Computed values

Compound & Case & Method & Remark & Standard free energy change ΔG° at 25 °C [kJ mol⁻¹] \\
\hline
the aqueous conversion of [Cu(C4H13N3)(H2O)]⁺ (roughly tetrahedral, singlet, ligand bound by 3 amine N) to [Cu(C4H13N3)(H2O)2]⁺ (seesaw, singlet, ligand bound by 2 amine N) & balanced by liquid water; ligand, in any protonation state: diethylenetriamine & LC-ωPBE-D3(BJ)/SMD//B3LYP-D4 with no outer waters & not checked against measurements & 23.0 \\
aqueous conversion of [Zr(NCS)(OH)3(H2O)2] (distorted octahedral, singlet, ligand bound by 1 N) to [Zr(NCS)(OH)3(H2O)3] (capped octahedral, singlet, ligand bound by 1 N) & balanced by liquid water; ligand, in any protonation state: thiocyanate & LC-ωPBE-D3(BJ)/SMD//B3LYP-D4 with no outer waters & not checked against measurements & 36.3 \\
aqueous conversion of [RuO(NH3)(H2O)4]²⁺ (octahedral, triplet) to [Ru(NH3)(OH)2(H2O)3]²⁺ (octahedral, singlet) & balanced by liquid water & r²SCAN-D4/SMD//B3LYP-D4 with no outer waters & not checked against measurements & 24.7 \\
aqueous conversion of [Zr(O2)(OH)3(H2O)]⁻ (roughly trigonal prismatic, singlet, ligand bound by 2 O) to [Zr(O2)(OH)3]⁻ (trigonal bipyramidal, singlet, ligand bound by 2 O) & balanced by liquid water; ligand, in any protonation state: peroxide & r²SCAN-D4/SMD//B3LYP-D4 with no outer waters & not checked against measurements & 6.3 \\
the aqueous conversion of [Ru(HPO4)(H2O)5]⁺ (octahedral, doublet, ligand bound by 1 phosphoryl O, protonated at phosphoryl O) to [Ru(H2PO4)(OH)(H2O)4]⁺ (octahedral, doublet, ligand bound by 1 phosphoryl O, protonated at phosphoryl O ×2) & balanced by liquid water; ligand, in any protonation state: phosphate & r²SCAN-D4/SMD//B3LYP-D4 with no outer waters & not checked against measurements & -7.8 \\
aqueous conversion of [Ni(C7H5O2)(H2O)5]⁺ (octahedral, triplet, ligand bound by 1 carboxyl O) to [Ni(C7H5O2)(H2O)4]⁺ (octahedral, triplet, ligand bound by 2 carboxyl O) & balanced by liquid water; ligand, in any protonation state: benzoate & PBE0-D3(BJ)/SMD//B3LYP-D4 with no outer waters & not checked against measurements & 8.4 \\
aqueous conversion of [AgCl(H2O)3] (tetrahedral, singlet) to [AgCl(H2O)] (linear, singlet) & balanced by liquid water & ωB97M-V/SMD//B3LYP-D4 with 12 explicit outer waters and a learned potential's vibrations & not checked against measurements; unsure by about 10 kJ/mol & 22.0 \\
the aqueous conversion of [Bi(OH)3] (trigonal pyramidal, singlet) to [Bi(OH)3(H2O)] (seesaw, singlet) & balanced by liquid water & r²SCAN-D4/SMD//B3LYP-D4 with no outer waters & not checked against measurements & 6.6 \\
aqueous conversion of [Si(C7H5O3)(OH)3] (tetrahedral, singlet, ligand bound by 1 carboxyl O, protonated at phenolic O) to [Si(C7H4O3)(OH)2] (tetrahedral, singlet, ligand bound by 1 carboxyl O and 1 phenolic O) & balanced by liquid water; ligand, in any protonation state: salicylate & r²SCAN-D4/SMD//B3LYP-D4 with no outer waters & not checked against measurements & 15.3 \\
aqueous conversion of [Y(HO2)(OH)(H2O)5]⁺ (dodecahedral, singlet, ligand bound by 1 O and 1 OH, protonated at coordinated O) to [Y(HO2)(OH)(H2O)4]⁺ (pentagonal bipyramidal, singlet, ligand bound by 1 O and 1 OH, protonated at coordinated O) & balanced by liquid water; ligand, in any protonation state: peroxide & ωB97M-V/SMD//B3LYP-D4 with 12 explicit outer waters and a learned potential's vibrations & not checked against measurements; unsure by about 10 kJ/mol & 17.0 \\
the aqueous conversion of [GeF(OH)3(H2O)] (trigonal bipyramidal, singlet) to [GeF(OH)3] (tetrahedral, singlet) & balanced by liquid water & PBE0-D3(BJ)/SMD//B3LYP-D4 with no outer waters & not checked against measurements & -10.4 \\
aqueous conversion of [Zn(C6H5O7)(H2O)3]⁻ (octahedral, singlet, ligand bound by 1 alcohol OH and 2 carboxyl O, protonated at coordinated alcohol O) to [Zn(C6H5O7)(H2O)2]⁻ (trigonal bipyramidal, singlet, ligand bound by 1 alcohol OH and 2 carboxyl O, protonated at coordinated alcohol O) & balanced by liquid water; ligand, in any protonation state: citrate & PBE0-D3(BJ)/SMD//B3LYP-D4 with no outer waters & not checked against measurements & 2.6 \\
aqueous conversion of [Hf(C2H5NO2)(OH)2(H2O)3]²⁺ (distorted pentagonal bipyramidal, singlet, ligand bound by 2 carboxyl O, protonated at amine N) to [Hf(C2H5NO2)(OH)2(H2O)4]²⁺ (capped trigonal prismatic, singlet, ligand bound by 1 carboxyl O, protonated at amine N) & balanced by liquid water; ligand, in any protonation state: glycinate & r²SCAN-D4/SMD//B3LYP-D4 with no outer waters & not checked against measurements & 12.1 \\
aqueous conversion of [Nb(SO4)(OH)3(H2O)2] (distorted octahedral, singlet, ligand bound by 1 sulfuryl O) to [NbO(SO4)(OH)(H2O)3] (pentagonal bipyramidal, singlet, ligand bound by 2 sulfuryl O) & balanced by liquid water; ligand, in any protonation state: sulfate & r²SCAN-D4/SMD//B3LYP-D4 with no outer waters & not checked against measurements & 5.3 \\
aqueous conversion of [Y(HO2)3(H2O)3] (roughly capped square antiprismatic, singlet, ligand bound by 3 O and 3 OH, protonated at coordinated O ×3) to [Y(HO2)3(H2O)3] (dodecahedral, singlet, ligand bound by 3 O and 2 OH, protonated at O and coordinated O ×2) & ligand, in any protonation state: peroxide & LC-ωPBE-D3(BJ)/SMD//B3LYP-D4 with no outer waters & not checked against measurements & 13.2 \\
aqueous conversion of [BiF(OH)(H2O)3]⁺ (distorted square pyramidal, singlet) to [BiF(OH)(H2O)2]⁺ (seesaw, singlet) & balanced by liquid water & ωB97M-V/SMD//B3LYP-D4 with no outer waters & not checked against measurements & 1.9 \\
aqueous conversion of [Cu(C4H4O6)(H2O)2]⁻ (roughly seesaw, singlet, ligand bound by 2 alcohol OH, protonated at coordinated alcohol O ×2) to [Cu(C4H4O6)(H2O)]⁻ (T-shaped, singlet, ligand bound by 1 alcohol OH and 1 carboxyl O, protonated at alcohol O and coordinated alcohol O) & balanced by liquid water; ligand, in any protonation state: L-tartrate & LC-ωPBE-D3(BJ)/SMD//B3LYP-D4 with no outer waters & not checked against measurements & -11.7 \\
aqueous conversion of [Hf(C6H5O7)(OH)3]²⁻ (distorted octahedral, singlet, ligand bound by 1 alcohol OH and 2 carboxyl O, protonated at coordinated alcohol O) to [Hf(C6H5O7)(OH)3(H2O)]²⁻ (octahedral, singlet, ligand bound by 1 alcohol O and 1 carboxyl O, protonated at carboxyl O) & balanced by liquid water; ligand, in any protonation state: citrate & ωB97M-V/SMD//B3LYP-D4 with no outer waters & not checked against measurements & 29.3 \\
the aqueous conversion of [Hf(C6H4O2)(OH)3(H2O)]⁻ (distorted octahedral, singlet, ligand bound by 2 phenolic O) to [Hf(C6H4O2)(OH)3(H2O)2]⁻ (pentagonal bipyramidal, singlet, ligand bound by 2 phenolic O) & balanced by liquid water; ligand, in any protonation state: catecholate & PBE0-D3(BJ)/SMD//B3LYP-D4 with no outer waters & not checked against measurements & 27.6 \\
aqueous conversion of [Ru(C2H6O2)(H2O)4]³⁺ (octahedral, doublet, ligand bound by 2 alcohol OH, protonated at coordinated alcohol O ×2) to [Ru(C2H6O2)(H2O)5]³⁺ (octahedral, doublet, ligand bound by 1 alcohol OH, protonated at alcohol O and coordinated alcohol O) & balanced by liquid water; ligand, in any protonation state: ethylene glycol & r²SCAN-D4/SMD//B3LYP-D4 with no outer waters & not checked against measurements & -4.4 \\
aqueous conversion of [In(C2H3O2)(H2O)5]²⁺ (octahedral, singlet, ligand bound by 1 carboxyl O) to [In(C2H3O2)(H2O)4]²⁺ (octahedral, singlet, ligand bound by 2 carboxyl O) & balanced by liquid water; ligand, in any protonation state: acetate & LC-ωPBE-D3(BJ)/SMD//B3LYP-D4 with no outer waters & not checked against measurements & 9.0 \\
aqueous conversion of [Fe(NH3)2(OH)(H2O)3]²⁺ (octahedral, sextet) to [Fe(NH3)2(OH)(H2O)2]²⁺ (trigonal bipyramidal, sextet) & balanced by liquid water & r²SCAN-D4/SMD//B3LYP-D4 with no outer waters & not checked against measurements & 22.5 \\
the aqueous conversion of [In(C2O4)(OH)(H2O)3] (octahedral, singlet, ligand bound by 2 carboxyl O) to [In(C2O4)(OH)(H2O)4] (pentagonal bipyramidal, singlet, ligand bound by 2 carboxyl O) & balanced by liquid water; ligand, in any protonation state: oxalate & PBE0-D3(BJ)/SMD//B3LYP-D4 with no outer waters & not checked against measurements & 20.6 \\
the aqueous conversion of [Co(NH3)5(H2O)]²⁺ (octahedral, quartet) to [Co(NH3)5(H2O)]²⁺ (octahedral, doublet) & - & LC-ωPBE-D3(BJ)/SMD//B3LYP-D4 with no outer waters & not checked against measurements & 19.1 \\
aqueous conversion of [BiCl2(H2O)6]⁺ (dodecahedral, singlet) to [BiCl2(H2O)4]⁺ (pentagonal pyramidal, singlet) & balanced by liquid water & ωB97M-V/SMD//B3LYP-D4 with no outer waters & not checked against measurements & -5.1 \\
conversion of singlet octahedral [TiF₅(H₂O)]⁻ to singlet trigonal bipyramidal [TiF₅]⁻ in aqueous solution & balanced by liquid water & r²SCAN-D4/SMD//B3LYP-D4 with no outer waters & not checked against measurements & 12.2 \\
aqueous conversion of [Zr(O2)(H2O)6]²⁺ (distorted dodecahedral, singlet, ligand bound by 2 O) to [Zr(HO2)(OH)(H2O)4]²⁺ (pentagonal bipyramidal, singlet, ligand bound by 1 O and 1 OH, protonated at coordinated O) & balanced by liquid water; ligand, in any protonation state: peroxide & r²SCAN-D4/SMD//B3LYP-D4 with no outer waters & not checked against measurements & 10.7 \\
aqueous conversion of [Co(H2O2)(O2)(H2O)4]⁺ (octahedral, quintet, ligand bound by 1 O and 1 OH, protonated at O and coordinated O) to [Co(HO2)2(H2O)4]⁺ (octahedral, singlet, ligand bound by 2 O, protonated at O ×2) & balanced by liquid water; ligand, in any protonation state: peroxide & LC-ωPBE-D3(BJ)/SMD//B3LYP-D4 with no outer waters & not checked against measurements; a ligand is largely a radical, so the oxidation state is only formal & 72.6 \\
aqueous conversion of [Ge(C4H4O6)(OH)2(H2O)] (trigonal bipyramidal, singlet, ligand bound by 1 alcohol O and 1 carboxyl O, protonated at alcohol O and carboxyl O) to [Ge(C4H5O6)(OH)3] (tetrahedral, singlet, ligand bound by 1 alcohol O, protonated at alcohol O and carboxyl O ×2) & balanced by liquid water; ligand, in any protonation state: L-tartrate & r²SCAN-D4/SMD//B3LYP-D4 with no outer waters & not checked against measurements & 13.3 \\
the aqueous conversion of [Sc(C2H5NO2)(OH)(H2O)4]²⁺ (pentagonal bipyramidal, singlet, ligand bound by 2 carboxyl O, protonated at amine N) to [Sc(C2H4NO2)(H2O)5]²⁺ (capped trigonal prismatic, singlet, ligand bound by 1 amine N and 1 carboxyl O) & balanced by liquid water; ligand, in any protonation state: glycinate & PBE0-D3(BJ)/SMD//B3LYP-D4 with no outer waters & not checked against measurements & 4.4 \\
aqueous conversion of [Ni(C2H8N2)(OH)(H2O)3]⁺ (octahedral, triplet, ligand bound by 2 amine N) to [Ni(C2H8N2)(OH)(H2O)]⁺ (square planar, singlet, ligand bound by 2 amine N) & balanced by liquid water; ligand, in any protonation state: ethylenediamine & ωB97M-V/SMD//B3LYP-D4 with no outer waters & not checked against measurements & 39.5 \\
aqueous conversion of [ScF3(H2O)3] (octahedral, singlet) to [ScF3(H2O)4] (pentagonal bipyramidal, singlet) & balanced by liquid water & LC-ωPBE-D3(BJ)/SMD//B3LYP-D4 with no outer waters & not checked against measurements & 34.3 \\